| crystal | space group | case | method | remark | result |
|---|---|---|---|---|---|
| L21 TiCo2Sn | - | (110) surface plane, film thickness 8.5 Å | DFT-LDA | - | electronic density of states near the Fermi level (within about 0.2 eV) 0.919 states/eV per atom; electron spin polarization in an energy window around E_F -0.13 %; highest spin magnetic moment among all atomic sites 0.091 Bohr magnetons |
| Rb2TaF2Br4 | C2/m | tellurium-for-bromine substitution (site 2 of 2), 1 in every 16 substituted | r²SCAN | - | substitution energy E_sub 1.18 eV |
| TiVO4 | - | film with its surfaces parallel to the (010) planes, ~8 Å thick ({100} of the parent tetragonal lattice) | HSE03 | doubtful | IP 5.56 eV |
| YNi4As2 | P42/mnm | (001) surface, 5.6 Å film | GGA-PBEsol | - | electronic density of states near the Fermi level (within about 0.2 eV) 0.938 states/eV per atom |
| Cd5ZnS2Te4 | P1 | phosphorus-for-tellurium substitution (site 3 of 4), 1 in every 8 substituted | optB88-vdW | doubtful: it includes the strain energy of another functional's geometry | substitution energy E_sub 1.23 eV |
| InAlNSb | P3m1 | (11-20) surface, 7.8 Å film | r2SCAN+D3(BJ) | doubtful: it includes the strain energy of another functional's geometry | E_surf 0.32 J/m^2 |
| Sr2VInAl2S8 | P-42m | - | DFT-LDA | doubtful: the gap is so narrow that the bands may be crossed or inverted | theoretical band-gap energy 0.08 eV |
| Co3CuAu4In4 | P2/m | - | r²SCAN | - | net magnetization 0.37 μB/atom |